Computed values

Within DFT-r2SCAN, BaAl4O7 in Pnma is found to have a static dielectric constant of 13.